Simulation summary

wurtzite GaN with 33.3% Lu on the cation sublattice, (0001) film, in-plane biaxial strain -3%, a single quasi-random Ga32Lu16N48 configuration, best (lowest) unconstrained path found for reversing P in 48 f.u. | r2SCAN+rVV10 | volume per cation site at the transition state 25.80 Å3 | c/a at the transition state 1.724 | computed energy band gap (at the transition state) 2.29 eV
wurtzite AlN with In on 16.7% of the cation sites and Gd on 16.7% of the cation sites, stress-free, one quasi-random Al32In8Gd8N48 cell, lowest unconstrained path found for polarization reversal in 48 formula units | r2SCAN+rVV10 (remark: 4f levels left out) | volume per cation site at the transition state 25.25 Å3 | c/a at the transition state 1.623 | computed energy band gap (at the transition state) 2.44 eV
polar o-HfO2 with 6.25% of the cations replaced by La and 1.56% of the O sites left vacant as compensation, (111) thin film, in-plane biaxial strain -2%, one Hf30La2O63 quasirandom supercell, homogeneous ferroelectric switching along the polar/spacer layer-exchange path | r2SCAN+rVV10 | volume per cation site at the transition state 33.42 Å3 | computed energy band gap (at the transition state) 4.18 eV
antipolar Pbca-ZrO2 with 6.25% of the host cations replaced by gallium and 1.56% of the oxygen sites left vacant to compensate, in-plane lattice fixed to the polar phase's (001) plane at -3% biaxial strain, most stable orientation of this phase, one Zr30Ga2O63 special quasirandom structure | r2SCAN+rVV10 | cell volume per cation 33.03 Å3 | mean in-plane stress (tensile positive) -3.5 GPa
layered hexagonal phase of ZnO containing lithium at 8.33% and aluminum at 8.33% of the cation sites, constrained to stay flat, zero external stress, random alloy modelled by one Zn40Li4Al4O48 SQS | r2SCAN+rVV10 | cell volume per cation 21.83 Å3 | c/a 1.295
ZnO in the NaCl (B1) structure containing 25% manganese on the metal sites, zero external stress, random alloy modelled by one Zn36Mn12O48 SQS | r2SCAN+rVV10 | cell volume per cation 19.84 Å3 | net spin magnetization per simulation cell (FM initial moments) 60 μ_B
polar o-ZrO2 with 6.25% of the cations replaced by Mg and 3.12% of the O sites left vacant as compensation, Zr30Mg2O62 SQS (one configuration), (001) film strained biaxially by 0%, collective polarization reversal, anions crossing the cation planes, Pbcm-mediated | r2SCAN+rVV10 (remark: the polar phase is strongly distorted; includes an atom's hop to another site) | volume per cation site at the transition state 33.30 Å3 | computed energy band gap (at the transition state) 3.82 eV
ZnO (wurtzite), Na content 8.33% and In content 8.33% of cation sites, zero stress, single Zn40Na4In4O48 SQS, lowest-energy unconstrained switching path found, 48 f.u. reversed | r2SCAN+rVV10 | volume per cation site at the transition state 24.74 Å3 | c/a at the transition state 1.551 | computed energy band gap (at the transition state) 0.91 eV
polar o-HfO2 with 6.25% of the cations replaced by In and 1.56% of the O sites left vacant as compensation, Hf30In2O63 SQS (one configuration), (111) film strained biaxially by -2%, collective polarization reversal, o-t-o path | r2SCAN+rVV10 (remark: the tetragonal structure is distorted) | volume per cation site at the transition state 33.26 Å3 | computed energy band gap (at the transition state) 3.78 eV
ZnO (wurtzite), Li content 8.33% and Y content 8.33% of cation sites, zero external stress, random alloy modelled by one Zn40Li4Y4O48 SQS | r2SCAN+rVV10 | cell volume per cation 23.97 Å3 | c/a 1.567 | average internal parameter u 0.3904
polar orthorhombic HfO2 (Pca2₁) with C on 3.12% of anion sites, charge-compensated by vacancies on 3.12% of O sites, relaxed lattice, Hf32C2O60 simulation cell | r2SCAN+rVV10 | cell volume per cation 33.07 Å3 | d_polar, anion average, referenced to fluorite sites 0.281 Å
polar o-Hf0.5Zr0.5O2 with 6.25% of the cations replaced by Mg and 3.12% of the O sites left vacant as compensation, Hf15Zr15Mg2O62 SQS (one configuration), (001) film strained biaxially by 0%, collective polarization reversal, o-t-o path | r2SCAN+rVV10 (remark: the tetragonal structure is distorted) | volume per cation site at the transition state 33.42 Å3 | computed energy band gap (at the transition state) 4.50 eV
Y/V co-substituted Pca2₁ ZrO2 (Y on 3.12% of cation sites, V on 3.12% of cation sites), fully relaxed at zero stress, one Zr30YVO64 special quasirandom structure, uniform switching path that exchanges the polar and spacer layers | r2SCAN+rVV10 | volume per cation site at the transition state 34.10 Å3 | computed energy band gap (at the transition state) 2.47 eV
sphalerite-type ZnO with Se on 2.08% of the anion positions, relaxed lattice, Zn48O47Se simulation cell | r2SCAN+rVV10 | cell volume per cation 23.70 Å3
Hf-doped layered hexagonal ZnO with charge-compensating cation vacancies (Hf on 4.17%, vacancies on 4.17% of cation sites), layers held flat, zero external stress, random alloy modelled by one Zn44Hf2O48 SQS | r2SCAN+rVV10 | cell volume per cation 22.60 Å3 | c/a 1.299
GaN (wurtzite), Li content 4.17% and Ta content 4.17% of cation sites, zero external stress, single Ga44Li2Ta2N48 SQS cell, concerted ferroelectric switching via layered hexagonal geometry | r2SCAN+rVV10 | volume per cation site at the transition state 22.32 Å3 | c/a at the transition state 1.419 | computed energy band gap (at the transition state) 1.74 eV
zinc blende GaN with Zn on 4.17% of the cation sites and Sn on 4.17% of the cation sites, stress-free, one quasi-random Ga44Zn2Sn2N48 cell | r2SCAN+rVV10 | cell volume per cation 22.96 Å3
rocksalt AlN co-doped with 4.17% Si on the cation sublattice and 4.17% C on the anion sublattice, zero external stress, random alloy modelled by one Al46Si2C2N46 SQS | r2SCAN+rVV10 | cell volume per cation 16.44 Å3
layered hexagonal phase of AlN containing zinc at 8.33% and zirconium at 8.33% of the cation sites, constrained to stay flat, +2% biaxial strain relative to the wurtzite phase's (0001) plane, one Al40Zn4Zr4N48 SQS cell | r2SCAN+rVV10 | cell volume per cation 19.99 Å3 | c/a 1.373 | mean in-plane stress (tensile positive) -15.7 GPa
polar o-Hf0.5Zr0.5O2 with 6.25% of the cations replaced by Er and 1.56% of the O sites left vacant as compensation, Hf15Zr15Er2O63 SQS (one configuration), (001) film strained biaxially by +2%, collective polarization reversal, anions crossing the cation planes, Pbcm-mediated | r2SCAN+rVV10 (remark: 4f levels left out) | volume per cation site at the transition state 33.68 Å3 | computed energy band gap (at the transition state) 3.53 eV
antipolar orthorhombic (Pbca) Hf0.25Zr0.75O2 with Si on 3.12% of the cation sites, stress-free, one quasi-random Zr24Hf7SiO64 cell | r2SCAN+rVV10 | cell volume per cation 33.27 Å3
wurtzite GaN with Mg on 6.25% of the cation sites and Mo on 2.08% of the cation sites, stress-free, one quasi-random Ga44Mg3MoN48 cell, lowest unconstrained path found for polarization reversal in 48 formula units | r2SCAN+rVV10 | volume per cation site at the transition state 23.44 Å3 | c/a at the transition state 1.641 | computed energy band gap (at the transition state) 1.33 eV
rock salt AlN with Ca on 12.5% of the cation sites and compensating vacancies on 4.17% of the N sites, stress-free, one quasi-random Al42Ca6N46 cell | r2SCAN+rVV10 | cell volume per cation 18.08 Å3
antipolar Pbca-ZrO2 with 6.25% of the host cations replaced by erbium and 1.56% of the oxygen sites left vacant to compensate, in-plane lattice fixed to the polar phase's (001) plane at -2% biaxial strain, most stable orientation of this phase, one Zr30Er2O63 special quasirandom structure | r2SCAN+rVV10 | cell volume per cation 33.97 Å3 | mean in-plane stress (tensile positive) -0.1 GPa